Simulation summary

* C vacancy near the interface of SiO2 on the (1-100) face of 4H-SiC, in 4H-SiC, 1.2 Å from interface 2, site coordinated by 4 Si: TASK (remark: one site in one model; the carrier is trapped on other atoms nearby; involves a charge that breaks a bond of the interface's own; the same calculation in HSE06 missed its lab check) effective electron correlation energy, U_eff, of the defect in charge state -1 -0.58 eV
* TiSi2O6 in the amorphous state, reaction Si-O + NH3 → Si-NH2 + H-O of one molecule with one Si-O bond, one scissile bond (1.66 Å, chosen for a low TS), attacked Si center bound to 4 O, leaving-group O to 1 Si and 1 Ti at 142° to the scissile bond: r2SCAN+rVV10 (remark: barely checked against measurements; a learned potential made the glass; other bonds change too; probably about 0.2 eV too low, to judge by coupled cluster on molecules; the search is unsure in glasses with a metal; the highest of 2 saddles; next to no barrier is left with zero-point energy) activation barrier ΔE‡ referenced to the molecule's most stable precursor state at the bond 0.03 eV
* β-gallia, S_O-V_O complex, 3-fold Ga-coordinated O site (mean distance 1.91 Å) and 4-fold Ga-coordinated O site (mean distance 2.01 Å), total magnetic moment 0 μB for q = +2 and 1 μB for q = +1, metastable configuration for q = +1: HISS (remark: one charge is never the lowest (negative U); the host also self-traps holes; such barriers missed their lab check, and real ones can be far lower) classical thermal barrier for hole capture from the 1D configuration-coordinate model, starting charge state +1 2.26 eV
* rutile stannic oxide (P42/mnm, no. 136), Cd_Sn, total magnetization (μB): 2 for q = 0, 1 for q = -1: hybrid DFT (HSE06) (remark: the carrier changes its orbital on the way; such barriers missed their lab check, and real ones can be far lower) E_b (Marcus), electron capture, q = 0 0.77 eV, classical thermal barrier for hole capture from the 1D configuration-coordinate model, starting charge state -1 0.05 eV, hole capture barrier from Marcus theory (initial charge state -1) 0.04 eV
* rutile GeO2 (P42/mnm), vanadium (V, which isn't a vacancy) on Ge's site, net spin 1 μB at charge 0 and 2 μB at charge -1: DD-r2SCAN (remark: such values missed their lab check) vertical emission energy for recombination of a conduction band electron with the defect in charge state 0 1.09 eV, vertical photoionisation energy for electron release from charge state -1 2.98 eV, vertical transition energy for radiative hole capture, initial charge state -1 2.02 eV, vertical optical transition energy for hole ionization at q = 0 3.91 eV
* aminated (001)-oriented monoclinic HfO2 with surface densities of 3.8 nm⁻² for bridging NH2 and 3.8 nm⁻² for bridging OH, O atom (bonded to C, and to Hf of the surface; accepting an H bond from O) of intact adsorbed hexafluoroacetylacetone (enol), adsorbed at a surface density of 0.95 × 10¹⁴ per cm²: r2SCAN ΔSCF on r2SCAN+rVV10 geometries (remark: its lab check passed, but had no case like this; the surface is metastable, as it has a lower form; at best metastable, as a reacted form is lower; a bond of the surface opens) O 1s BE (vs. E_vac of the adsorbate-free surface, one-point calibration to experiment) 535.41 eV, ΔBE(O 1s) vs. the substrate peak 0.70 eV, O 1s CLS in the initial-state approximation, relative to the substrate peak -0.18 eV, core-hole screening contribution to the O 1s BE shift relative to the substrate signal 0.88 eV
* the reaction Ta(NH)F5* → Ta(NH)F4* + F* on N-terminated ε-TaN(10-11): optB88-vdW//rev-vdW-DF2 (remark: the same calculation in rev-vdW-DF2 missed its lab check) transition-state energy relative to the adsorbed reactant 0.08 eV
* amorphous SiO2 with 4.1 Si-CH3 per nm², N atom (bonded to O and Si of the surface) of adsorbed atomic N, coverage 0.69 per nm²: r2SCAN+rVV10 (remark: one small patch, and a learned potential made the glass; at best metastable, as a reacted form is lower; a bond of the surface opens) adsorbate–substrate bond distance d(N–O) 1.39 Å, adsorbate–substrate bond distance d(N–Si) 1.80 Å, height relative to the topmost heavy atom of the surface before adsorption -1.0 Å
* reaction Ru(cymene)(chd)* → Ru(cyclo[C(CH(CH3)2)CHCHC(CH2)CHCH])(chd)* + H* on Ru(0001) precovered with 7.5 O per nm², 1.59 nm² cell, chd: 1,3-cyclohexadiene, cymene: p-cymene: RPBE//rev-vdW-DF2 (remark: includes a transfer of charge that depends on the cell, and is probably overstated) transition-state energy relative to the adsorbed reactant 1.45 eV
* amorphous In-Ga-Zn oxide (In:Ga:Zn = 4:1:1), O atom (bonded to 3 In and 1 Ga; 3.92 Å from the defect) at an O vacancy (charge +2; the missing O was bonded to 2 In and 1 Zn; nearest metals Zn at 1.9 Å, In at 1.9 Å, In at 2.3 Å, In at 3.1 Å and In at 3.2 Å): DFT (r2SCAN) (remark: not checked against measurements; a learned potential made the glass; without the cell's charged background, about 0.2 eV higher per unit of positive charge; with the core hole its sign may differ) initial-state O 1s core-level binding energy shift relative to the O average in the defect-free film 0.43 eV, initial-state O 1s core-level binding energy shift relative to the same atom in the defect-free structure 0.32 eV
* the aqueous cleavage of the Hf-O bond of Hf(OSiH3)2(OH)-OSiH3 (a cluster model of a silicate of Hf) by HF, 3 further explicit waters, etchant at 1 mol/L, a path on which the metal first binds the new group: ωB97M-V/SMD//B3LYP-D4 (remark: this method missed its lab check; includes the metal's uptake of water; the metal may hold too few waters; forms with a further bridge, which can be much lower, were left out) free energy of the pre-reaction complex with respect to the isolated reactants at 25 °C -57.2 kJ/mol, relative Gibbs energy of TS1 (Hf-F formation, 25 °C, separated reactants taken as zero) -14.1 kJ/mol, Gibbs free energy of the first intermediate (bond intact, new non-water ligand on the metal) relative to the separated reactants at 25 °C -86.1 kJ/mol, ΔG‡ of TS2 (3 H transfers) measured from the separated reactants at 25 °C -53.3 kJ/mol, Gibbs free energy of the second intermediate (bond intact, new non-water ligand on the metal) relative to the separated reactants at 25 °C -59.2 kJ/mol, ΔG(TS3, Hf–O cleavage) vs. separated reactants at 25 °C -25.8 kJ/mol
* In2O3 in the amorphous state, In atom (bonded to 5 O; to 6 O without the defect; 2.36 Å from the defect) at an O vacancy holding one H (charge +1; as H on metal; the missing O was bonded to 4 In; nearest metals In at 2.1 Å, In at 2.1 Å, In at 2.4 Å, In at 2.5 Å and In at 3.5 Å): LAK on r2SCAN geometries (remark: such values missed their lab check, which had only other elements; a learned potential made the glass; the sign means little, as η is near 1) ¹¹⁵In quadrupolar coupling constant C_Q 124 MHz